PBEsol on HSE06 bands+SOC gives C3Si5 in #121 (remark: doubtful) an isotropically averaged electron mobility μe at 300 K of 2702 cm²/Vs, a μn (⊥ c, T = 300 K) of 3283 cm²/Vs, a c-axis electron mobility at 300 K of 1539 cm²/Vs, an electron mobility along the stress direction at 300 K of 1539 cm²/Vs, an average electron mobility perpendicular to the stress at 300 K of 3283 cm²/Vs and a hole mobility at 300 K averaged over x, y and z of 233.1 cm²/Vs.

rev-vdW-DF2 gives BrCl5GeKTl in #44 an arithmetic mean of the Voigt and Reuss shear moduli of 10.00 GPa, a Hill Young's modulus EH of 25.53 GPa, a Poisson's ratio from the Hill-averaged bulk and shear moduli of 0.276, a longitudinal wave velocity of the polycrystalline aggregate of 2.862 km/s and a vt (polycrystal) of 1.592 km/s.

r²SCAN gives Bi3CsRb2SSe3Te2 in #8 a V/N of 34.7 Å³ per atom.

optB88-vdW gives BCl2KO3Zn2 in #155 (+0.75% biaxial strain in the (0001) plane) a computed minimum direct band gap of 4.132 eV.